First-principles data

KAgSe (P4/nmm) by r2SCAN with spin–orbit coupling (remark: The undoped crystal's own electrons and holes change the coefficient by 10 μV/K or more up to 10¹⁸ per cm³ at 900 K, and the second set's often at heavier doping and lower temperature too. Those values hang on the gap, and on giving electrons and holes the same relaxation time. r2SCAN usually makes a gap too narrow. HSE06 gives these bands a gap of 1.34 eV) -> electrical conductivity per relaxation time σ/τ of the undoped material at 600 K 0.00085 ×10¹⁸ per Ω m s, electrical conductivity per relaxation time σ/τ of the undoped material at 900 K 0.028 ×10¹⁸ per Ω m s
Ba₂Bi₂O₂Se₃ (#12) by HSE06 with spin–orbit coupling -> electrical conductivity per relaxation time σ/τ of the undoped material at 900 K 0.0019 ×10¹⁸ per Ω m s